Simulation summary

We ran r²SCAN on Sr2ZnPBi [P2_1/m] and found that its electron effective mass is 0.53 m_e.
When S substituting for F (site 1 of 2) in Li5HF4 [R-3m] (1 in 16) is calculated with AM05, the net spin moment of the cell is 1 μB and the largest spin moment on one atom is 0.542 μB.
We ran PET-OMat-S (machine-learned potential) on a neutral Ni-site vacancy (V(Ni)) (next to 5 Al, 3 Hf and 6 Ni) in HfNi4Al3 [R-3m] (32-atom cell, chemical potentials of the pure elements) and found that its formation energy is 0.97 eV.
When Sb substituting for Ge in cubic antiperovskite Ca3GeO [Pm-3m] (1 in 8) is calculated with MACE-MPA-0+D3(BJ) (machine-learned potential), the substitution energy is -0.90 eV.
We ran BEEF-vdW on a Mn dopant on a Mg site (Mn(Mg)) in MgZr6Al [P4/mmm] (1 in every 4 substituted) (remark: doubtful) and found that its net spin moment of the cell is 3.865 μB.
We ran LDA on neutral interstitial Cl (Cl(i)) in ZrSHCl [R3m] (supercell size: 28 atoms) (remark: doubtful) and found that its net spin moment of the cell is 0.000 μB and its largest spin moment on one atom is 0.000 μB.
We ran r2SCAN+D3(BJ)-ATM on a neutral F-site vacancy (V(F)) in AlSeO4F [P-1] (supercell size: 28 atoms) and found that its net spin moment of the cell is 1 μB.
We ran PET-MAD-S 1.6 (machine-learned potential) on RbCuF3 [I4/mcm] and found that its elastic constant C44 is 32.94 GPa, its highest zone-centre vibration of the computed cell is 495.8 cm⁻¹, its Poisson's ratio (Hill average) is 0.318, its longitudinal speed of sound in a polycrystal is 3.678 km/s, its transverse speed of sound in a polycrystal is 1.899 km/s and its elastic Debye temperature is 262.2 K.
We ran HISS+SOC on Hf2RuPdBi2(010) [I-42d] (t_film = 4.5 Å) and found that its calculated smallest direct gap is 0.719 eV.
We ran r2SCAN+SOC on Ti2Nb2CN3 [C2/m] and found that its density of states within about 0.4 eV of the Fermi level is 0.332 states/eV per atom.
When a neutral Co-on-Gd antisite in Gd3CoAlS7 [P63] (24-atom cell) is calculated with PBEsol, the net spin moment of the cell is 37 μB and the largest spin moment on one atom is 6.928 μB.
When a neutral Sn-site vacancy (V(Sn)) in ordered Sn0.2Si0.8 [I-4m2] (30-site supercell, μ_Sn at the Sn-rich limit) is calculated with LDA (remark: doubtful: it includes the strain energy of another functional's geometry), the formation energy is 2.54 eV.